DFT results

At the DFT (PBEsol) level, Y2RhAl8 in P4/mmm, No. 123 shows a formation energy of -0.56 eV per atom.

According to DFT (PBEsol), the (100) facet of SnGeSi4 in I-4m2, No. 119 (H-passivated thin film, t = 6.0 Å) has a surface energy referenced to the bulk and molecular H2 of 0.215 J/m^2.

At the vdW-DF3-opt1 level, the (110) surface of NaBa2O6I in Fm-3m (11.7 Å film) shows a CBM depth below vacuum of 3.36 eV.

According to HISS, the (100) facet of Zr2AgAl2 in P4/mbm, No. 127 (16.6 Å thick film) has a calculated band-gap energy of 0.00 eV.